DFT results

1. Sr2Pt4Ga3Sb (P-4m2): r2SCAN meta-GGA volume-normalised absorption cross-section of a small spherical particle in water over 400–700 nm 26 μm²/μm³, volume-normalised absorption cross-section of a small spherical particle in water over 700–1350 nm 4.7 μm²/μm³
2. gold diantimonide (Pa-3): r2SCAN meta-GGA volume-normalised absorption cross-section of a small spherical particle in water over 400–700 nm 9.7 μm²/μm³, volume-normalised absorption cross-section of a small spherical particle in water over 700–1350 nm 3.9 μm²/μm³
3. Ga₂ZnY₃ (P-3m1): r2SCAN meta-GGA volume-normalised absorption cross-section of a small spherical particle in water over 400–700 nm 12 μm²/μm³, volume-normalised absorption cross-section of a small spherical particle in water over 700–1350 nm 3.2 μm²/μm³
4. In₄Pd₃RhSr₂ (P-4m2): r2SCAN meta-GGA volume-normalised absorption cross-section of a small spherical particle in water over 400–700 nm 32 μm²/μm³, volume-normalised absorption cross-section of a small spherical particle in water over 700–1350 nm 4.3 μm²/μm³
5. Sr2Rh5Ge4 (Fmmm): r2SCAN meta-GGA volume-normalised absorption cross-section of a small spherical particle in water over 400–700 nm 21 μm²/μm³, volume-normalised absorption cross-section of a small spherical particle in water over 700–1350 nm 5.5 μm²/μm³
6. D8₈ Mn₅Si₃: r2SCAN meta-GGA volume-normalised absorption cross-section of a small spherical particle in water over 400–700 nm 16 μm²/μm³, volume-normalised absorption cross-section of a small spherical particle in water over 700–1350 nm 5.2 μm²/μm³
7. Y2Pt4Al3 (Cmce): r2SCAN meta-GGA volume-normalised absorption cross-section of a small spherical particle in water over 400–700 nm 19 μm²/μm³, volume-normalised absorption cross-section of a small spherical particle in water over 700–1350 nm 5.6 μm²/μm³
8. Al₈Ir₂Si (C2/m): r2SCAN meta-GGA volume-normalised absorption cross-section of a small spherical particle in water over 400–700 nm 7.6 μm²/μm³, volume-normalised absorption cross-section of a small spherical particle in water over 700–1350 nm 4.4 μm²/μm³
9. NiMg₄Sr (Pmma): r2SCAN meta-GGA volume-normalised absorption cross-section of a small spherical particle in water over 400–700 nm 20 μm²/μm³, volume-normalised absorption cross-section of a small spherical particle in water over 700–1350 nm 5.6 μm²/μm³
10. MnCrTi (Imma): r2SCAN meta-GGA volume-normalised absorption cross-section of a small spherical particle in water over 400–700 nm 9.5 μm²/μm³, volume-normalised absorption cross-section of a small spherical particle in water over 700–1350 nm 2.9 μm²/μm³
11. Y₂LaCa (R-3m): r2SCAN meta-GGA volume-normalised absorption cross-section of a small spherical particle in water over 400–700 nm 24 μm²/μm³, volume-normalised absorption cross-section of a small spherical particle in water over 700–1350 nm 5.2 μm²/μm³
12. Pd₄HfSc₃ (R-3m): r2SCAN meta-GGA volume-normalised absorption cross-section of a small spherical particle in water over 400–700 nm 30 μm²/μm³, volume-normalised absorption cross-section of a small spherical particle in water over 700–1350 nm 6.6 μm²/μm³